Simulation summary

NiPtSn [P2₁/m] by r2SCAN → site moments (Ni) 0.06 μB
CoPtSb₆ [C2/m] by r²SCAN+rVV10 → site moments (Co) 0.70 μB, site moments (Pt) 0.07 μB
V₆AlAs [Pm3̄] by r2SCAN → site moments (V) 0.16 μB
BaAgHgF₆ [P1] by r2SCAN → site moments (Ag) 0.56 μB
Rb2CaNpO4 [P2/m] by r²SCAN+U → site moments (Np) 2.59 μB
RbAgNpS₃ [Cmcm] by r²SCAN+rVV10 → site moments (Np) 2.99 μB
Ba₃CdIrO₆ [R3̄c] by r2SCAN → site moments (Ir) 0.46 μB
Sc₁₂Co₆Cu [Im3̄] by r2SCAN → site moments (Sc) 0.17 μB, site moments (Co) -0.74 μB, site moments (Cu) 0.15 μB
K₂CuVCl₆ [C2] by r²SCAN+U+rVV10 → site moments (Cu) -0.08 μB, site moments (V) 1.81 μB
Rb₅OsO₆ [C2/m] by r2SCAN → site moments (Os) 0.41 μB
Tl₂PaNpO₆ [I4/mmm] by r2SCAN → site moments (Np) 1.81 μB
Mn₃Ir [P4/mmm] by r2SCAN → site moments (Ir) 0.56 μB
SrAg₃Ni₄O₁₂ [Im3̄] by r²SCAN+U → site moments (Ni) 1.12 μB, site moments (O) -0.13 μB
Eu₂NiRhIn₄ [Amm2] by r2SCAN → site moments (Ni) -0.09 μB, site moments (Rh) -0.09 μB
Ag₂PdAuCl₈ [P1̄] by r²SCAN+rVV10 → site moments (Ag) 0.17 μB, site moments (Pd) 0.14 μB
Ni₅Pt₂Cu [I4/mmm] by r2SCAN → site moments (Pt) 0.30 μB, site moments (Cu) 0.05 μB
Ni₉PdPt₂ [P4/mmm] by r2SCAN → site moments (Pd) 0.29 μB, site moments (Pt) 0.37 μB
Cs5RbZnCoO5 [Cm] by r²SCAN+U+rVV10 → site moments (Co) 2.35 μB
Li₃Cu₂Br₆ [R3̄m] by r²SCAN+rVV10 → site moments (Cu) 0.31 μB
Rb₃BiU₃Se₈ [R3̄m] by r²SCAN+rVV10 → site moments (U) 2.46 μB
TiNb5Co6 [Immm] by r2SCAN → site moments (Ti) -0.07 μB
Li₂CaMnCl₆ [R3] by r²SCAN+U → site moments (Mn) 4.51 μB
NaPuMoO₄(SeO₄) [I4̄] by r2SCAN → site moments (Pu) 4.43 μB
NaBaPdF₆ [C2] by r2SCAN → site moments (Pd) 0.61 μB
Sc₆C₂O [Pnnm] by r2SCAN → site moments (C) -0.08 μB
CePuBr₅ [P2₁/m] by r²SCAN+rVV10 → site moments (Ce) 1.19 μB, site moments (Pu) 5.26 μB
K₃CeSb₂O₆ [P3̄m1] by r²SCAN+U → site moments (Ce) 0.94 μB
EuAsO3 [P21/m] by r2SCAN → site moments (Eu) 6.22 μB
Ti₆WFe₅ [Immm] by r2SCAN → site moments (W) 0.40 μB
ScTi₂W [P4/mmm] by r2SCAN → site moments (Sc) 0.48 μB, site moments (Ti) 0.36 μB, site moments (W) -0.18 μB
Ba₆AlSb₂ [P6̄2m] by r²SCAN+rVV10 → site moments (Al) -0.09 μB
Rb₂CrBr₂Cl₂ [Cmce] by r²SCAN+U+rVV10 → site moments (Cr) 3.47 μB